{"compound": "the gas-phase reaction Al(CH3CH(CH3)O)(CH3)2 + Si(NH2)4 → Al(NHSi(NH2)3)(CH3CH(CH3)O)(CH3) + CH4", "system": "second reactant: a molecular model of an amino group; surface modeled: silicon nitride", "method": "transition-state theory with Eckart tunneling on r²SCAN-D4//ωB97X-D3(BJ)", "remark": "not checked against measurements", "log10 of the rate constant in cm³ molecule⁻¹ s⁻¹ (100 °C, high-pressure limit)": -15.6, "log10 of the rate constant in cm³ molecule⁻¹ s⁻¹ (200 °C, high-pressure limit)": -15.8, "log10 of the rate constant in cm³ molecule⁻¹ s⁻¹ (300 °C, high-pressure limit)": -15.9, "log10 of the rate constant in cm³ molecule⁻¹ s⁻¹ (400 °C, high-pressure limit)": -15.9}
{"compound": "non-crystalline Ga-Zn oxide of metal composition Ga:Zn = 1:2", "system": "O atom (neighbours Zn at 1.95 Å (which has 4 O), Zn at 1.96 Å (3 O), Zn at 1.97 Å (4 O), Zn at 2.00 Å (4 O); 3.31 Å from the defect) at an O vacancy (charge +1; the missing O was bonded to 4 Zn; nearest metals Zn at 1.7 Å, Zn at 2.1 Å, Zn at 2.1 Å, Zn at 2.6 Å and Zn at 3.2 Å)", "method": "DFT (r2SCAN)", "remark": "not checked against measurements; a learned potential made the glass; this form is never the stable one in HSE06", "isotropic ¹⁷O hyperfine coupling [MHz]": -42.3, "principal ¹⁷O hyperfine value (smallest in size) [MHz]": -35.3, "principal ¹⁷O hyperfine value (middle in size) [MHz]": -35.5, "principal ¹⁷O hyperfine value (largest in size) [MHz]": -56.0}
{"compound": "chlorinated (-111) facet of m-HfO2 carrying 9.2 Cl per square nanometre", "system": "reaction Hf(hfac)4* → Hf vacancy + Hf(hfac)4(g) at a top Hf atom (originally bonded to 4 O and 3 Cl), cell area 1.31 nm²", "method": "HSE06-D3(BJ)//r²SCAN+rVV10", "remark": "not checked against measurements; crowded by its periodic images; includes the strain of a crowded layer; may include a rearrangement of the surface", "desorption energy of the etch product [eV]": 1.45}
{"compound": "gas-phase reaction WCl5 + SiH4 → WHCl4 + SiH3Cl", "method": "ωB97M-V//PBE0-D3(BJ)", "remark": "not checked against measurements; spin-orbit coupling is treated only roughly", "activation enthalpy at 298 K (one step, from separated reactants) [kJ/mol]": 57.7, "Gibbs energy of activation at 298 K and 1 bar (one step, from separated reactants) [kJ/mol]": 99, "Gibbs energy of activation at 500 K and 1 bar (one step, from separated reactants) [kJ/mol]": 129, "Gibbs energy of activation at 700 K and 1 bar (one step, from separated reactants) [kJ/mol]": 157}
{"compound": "bare platinum(111)", "system": "tricarbonyl(2,3-dimethylbutadiene)ruthenium adsorbed, A = 1.07 nm², P = 10 Pa", "method": "transition-state theory on r²SCAN+rVV10", "remark": "its electronic state is in doubt; the adsorbed molecule has a nearly broken bond", "log10 of the equilibrium fractional coverage by the intact molecule, ignoring reactions (250 °C)": 0.0}
{"compound": "Ag (metallic silver)", "space_group": "No. 225", "system": "substitutional zinc (Zn_Ag), periodic simulation cell of 108 sites", "method": "DFT (r2SCAN)", "Bader charge of Zn [e]": 0.33, "shortest Zn-Ag distance [Å]": 2.87, "displacement of Zn off the lattice site [Å]": 0.00, "coordination number of Zn": 12, "relaxation volume [Å³]": -4.0, "isotropic value of the elastic dipole tensor [eV]": -2.6}
{"compound": "a-SiO2-coated a-InGaZnO4 (model structure 2)", "system": "O atom (bonded to 1 Si at 1.58 Å and 1 In at 1.98 Å with an angle of 141°; 0.2 Å into the amorphous InGaZnO4 from the interface) in a stack", "method": "hybrid DFT (HSE06)", "remark": "one small model of the interface", "intrinsic-atomic-orbital (IAO) charge of O (ground state) [e]": -0.91}
{"compound": "a-InGaZnO (In:Ga:Zn = 10:1:1)", "system": "In atom (neighbours O at 2.13, 2.16, 2.23, 2.23 and 2.51 Å; H at 1.85 Å; nearest metal In at 3.27 Å; 1.85 Å from the defect) at an O vacancy holding one H (charge -1; as H on metal; the missing O was bonded to 3 In; nearest metals In at 2.1 Å, In at 2.1 Å, In at 3.1 Å, In at 3.6 Å and Ga at 3.7 Å)", "method": "DFT (r2SCAN)", "remark": "such values missed their lab check, which had only other elements; a learned potential made the glass; it may ionize in a larger cell; metals trap two of the electrons, and in HSE06 such forms are almost never as stable as charge +1; includes a lasting rearrangement of the glass", "quadrupole coupling C_Q of ¹¹⁵In [MHz]": -276, "field-gradient asymmetry η": 0.79}
{"compound": "dissociation of adsorbed BHOC(CH3)(CHC(CH3)(O)) into acac* and BH* on Cu(111)", "system": "acac: acetylacetonate", "method": "harmonic transition-state theory on rev-vdW-DF2", "remark": "this method missed its lab check on barriers", "log10 of the forward rate constant in s⁻¹ (200 °C)": 1.3, "log10 of the forward rate constant in s⁻¹ (300 °C)": 3.4, "log10 of the forward rate constant in s⁻¹ (400 °C)": 4.8, "log10 of the backward rate constant in s⁻¹ (300 °C, per site at unit coverages)": 9.9}
{"compound": "ZrN", "space_group": "Fm-3m", "system": "dissolved Li, rich limits set by the pure elements or spontaneous vacancies, ignoring other compounds", "method": "optB86b-vdW on r²SCAN geometries", "remark": "the same calculation in r2SCAN missed its lab check", "equilibrium activation energy of diffusion by Zr vacancies, from its most stable site (Zr-rich) [eV]": 6.24, "equilibrium activation energy of diffusion by Zr vacancies, from its most stable site (N-rich) [eV]": 3.42}
{"compound": "yttrium-doped wurtzite Ga0.75Sc0.25N (2.08% of cation sites)", "system": "σ = 0, single SQS configuration, Ga35Sc12YN48", "method": "DFT-PBEsol", "remark": "not checked against measurements", "electromechanical coupling kt² [%]": 7.7}
{"compound": "isolated neutral K–Sn diatomic system", "system": "energies in the center-of-mass system, collision at zero impact parameter, lowest state found", "method": "scalar-relativistic Hartree-Fock", "remark": "not checked against measurements", "distance of closest approach (at 1 eV) [Å]": 2.442, "distance of closest approach (at 3 eV) [Å]": 2.213, "distance of closest approach (at 10 eV) [Å]": 1.826, "distance of closest approach (at 30 eV) [Å]": 1.480, "distance of closest approach (at 100 eV) [Å]": 1.134, "distance of closest approach (at 300 eV) [Å]": 0.845}
{"compound": "gas-phase dissociative electron attachment e⁻ + SnHMe2 → SnMe2 + H⁻", "method": "B2GP-PLYP-D3(BJ)//ωB97X-D3(BJ)", "remark": "not checked against measurements", "thermochemical threshold energy at 0 K [eV]": 1.33}
{"compound": "β-Si3N4(0001) with 6.0 NH2 and 6.0 NH per nm²", "system": "band of the rock of CH2 bonded to C and Si (mixed with the rock of CH3 bonded to C; the higher in wavenumber of 2 such; one mode per cell) at the reacting site after the step N-H* + Si(nPr)Cl3 → N-Si(nPr)Cl2* + HCl, 1.5 nm² cell", "method": "r²SCAN+rVV10", "remark": "such values missed their lab check in r2SCAN+rVV10; the product may have lower forms", "harmonic wavenumber [cm-1]": 813}
{"compound": "AuGa", "space_group": "Pnma", "system": "r2SCAN structure, axes b < a < c", "method": "HSE06 + Boltzmann transport with a constant mean free path", "remark": "the same calculation in r2SCAN missed its lab check; so anisotropic that a polycrystal's value can lie far from the mean", "apparent carrier density from the size of the mean Hall coefficient at 295 K [×10²² cm⁻³]": 12.4, "Hall mobility at 295 K per nm of mean free path [cm²/(V s)]": 0.376}
{"compound": "an O vacancy with added N near the interface of amorphous Al2O3 on amorphous In3GaZn2O8", "system": "0.4 Å into the amorphous Al2O3 from interface 1", "method": "hybrid DFT (HSE06)", "remark": "one site in one model; this method missed its lab check", "transition level above valence band of amorphous In3GaZn2O8 (+2/+1) [eV]": 1.45, "transition level above valence band of amorphous In3GaZn2O8 (+1/-1) [eV]": 1.53}
{"compound": "BaF2 (barium difluoride)", "space_group": "No. 225", "system": "(110) surface, cubic fluorite, top and bottom both Ba+F terminated, layer spacing 2.19 Å at the cleavage plane, slab thickness 15.3 Å, 1×1 cell, relaxed", "method": "DFT (r2SCAN)", "remark": "may be a surface state", "depth of the highest filled level below the vacuum level [eV]": 6.71}
{"compound": "electron-attachment-induced SiH3 loss from gas-phase Ta(SiH3)Cl4 giving TaCl4⁻", "method": "r²SCAN-D4//ωB97X-D3(BJ)", "remark": "not checked against measurements; a ground state's spin is unsure", "thermochemical threshold energy at 0 K [eV]": 0.13}
{"compound": "a proton bound to O at the 180° domain wall on (100) in polar orthorhombic (Pca21) HfO2", "system": "with the tetragonal pattern kept and the polar layers in register, charge +1, defect at (0.25, 0.75, 0.25) of the non-polar parent's cell, 3-fold O site, one defect per 51 Å² of wall, wall moving with oxygen staying in its cation tetrahedron", "method": "PBEsol on r²SCAN+rVV10 geometries", "remark": "not checked against measurements; the fixed cell favours places midway through a step; depends on the cell's width; a lower path may be missing; uncorrected for its images' field, which can attract the wall", "barrier for the wall to step through the defect (easier direction) [eV]": 0.546, "barrier for the wall to step through the defect (harder direction) [eV]": 0.591, "highest overall climb for the wall to pass the defect (easier direction) [eV]": 0.600, "highest overall climb for the wall to pass the defect (harder direction) [eV]": 0.614}
{"compound": "O2 adsorbate on Mo5Si3(110), Si-terminated", "method": "detailed balance with unit sticking on r²SCAN+rVV10//rev-vdW-DF2", "remark": "the same calculation in rev-vdW-DF2 missed its lab check on binding energies; some starts fell apart, so it may be short-lived", "log10 of the desorption rate constant in s⁻¹ (200 °C)": -12.4, "log10 of the desorption rate constant in s⁻¹ (300 °C)": -7.4, "log10 of the desorption rate constant in s⁻¹ (400 °C)": -3.9}
{"compound": "gas-phase dissociative ionization e⁻ + SnMeF3 → SnMeF2⁺ + F + 2 e⁻", "method": "CCSD(T)//ωB97X-D3(BJ)", "remark": "not checked against measurements", "thermochemical threshold energy at 0 K [eV]": 13.32}
{"compound": "heavily Sb-doped ZnO (P6₃mc) at a doping level of 8.8×10²⁰ cm⁻³ (2.08% of Zn replaced)", "system": "periodically repeated neutral impurity with 3m point symmetry, at the pure host's r2SCAN lattice constants, SOC not included", "method": "DFT (r2SCAN)", "remark": "not checked against measurements; another form is close in energy, and other methods may prefer it", "calculated mean energy of the impurity band in the gap (above the valence band edge) [eV]": 0.26, "calculated bottom of the impurity band in the gap (above the valence band edge) [eV]": 0.14, "calculated top of the impurity band in the gap (above the valence band edge) [eV]": 0.33, "filling of the impurity band in the gap [%]": 100, "share on Sb of the impurity band in the gap [%]": 18, "share on Sb's neighbors of the impurity band in the gap [%]": 48}
{"compound": "the gas-phase reaction SiCl3(CH2CH2CH3) + SiH(OSiH3)3 → SiHCl2(CH2CH2CH3) + SiCl(OSiH3)3", "system": "second reactant: a molecular model of a hydride; surface modeled: silica", "method": "transition-state theory with Eckart tunneling on PW6B95-D3(BJ)//ωB97X-D3(BJ)", "remark": "not checked against measurements", "log10 of the rate constant in cm³ molecule⁻¹ s⁻¹ (100 °C, high-pressure limit)": -38.8, "log10 of the rate constant in cm³ molecule⁻¹ s⁻¹ (200 °C, high-pressure limit)": -34.1, "log10 of the rate constant in cm³ molecule⁻¹ s⁻¹ (300 °C, high-pressure limit)": -31.0, "log10 of the rate constant in cm³ molecule⁻¹ s⁻¹ (400 °C, high-pressure limit)": -28.7}
{"compound": "c-boron nitride", "system": "vacancy on the N sublattice, in the q = +1 charge state", "method": "DFT-PBEsol", "remark": "from a small supercell, whose images affect the defect strongly; a lower structure may have been missed; this charge state may not be the stable one", "distance from the vacant site to B (the 4 nearest B) [Å]": 1.65}